Computed values

Co2PtCu [P4mm, #99] / RPA@PBEsol (remark: doubtful: it includes the strain energy of another functional's geometry) / ΔE_f -0.02 eV/atom
PtTa2O6 [P4_2/mnm, #136] / LDA (remark: doubtful: it includes the strain energy of another functional's geometry) / ΔE_f -2.49 eV/atom
Pd2AuTe6 [P-31c] / SevenNet-l3i5 (machine-learned potential) / ΔE_f -0.26 eV/atom
Pt5Ag4 [I4/mmm, #139] / r²SCAN / ΔE_f 0.00 eV/atom
InAl5PSb5 [P3m1] / r²SCAN / ΔE_f -0.27 eV/atom
PbSrBiSbO6 [F-43m, #216] / r²SCAN / ΔE_f -1.76 eV/atom
ordered TiTa0.5Nb0.5NiGa5 [I4/mmm, #139] / HSE06 (remark: doubtful: it includes the strain energy of another functional's geometry) / ΔE_f -0.24 eV/atom
Sr2PdLi [P4/mmm, #123] / vdW-DF2 / ΔE_f -0.49 eV/atom